First-principles data

When an O atom (neighbours Zn at 1.99 Å (which has 4 O), In at 2.03 Å (5 O), In at 2.08 Å (5 O)) in a-InGaZnO4 (low density, 4.75 g/cc) (defect-free, quenched sample 7, 1 eV broadening, energy scale calibrated to ZnO's measured peak) is calculated with LAK with a full core hole on r2SCAN geometries (remark: such values missed their lab check; a learned potential made the glass), the onset of the O K-edge absorption (where the cross-section reaches 0.25 Mb) is 531.05 eV, the centroid of the O K-edge absorption (over 528 to 548 eV) is 538.08 eV, the peak energy of the O K-edge absorption (1st of 3 peaks) is 533.2 eV, the peak energy of the O K-edge absorption (2nd of 3 peaks) is 538.6 eV and the peak energy of the O K-edge absorption (3rd of 3 peaks) is 544.1 eV.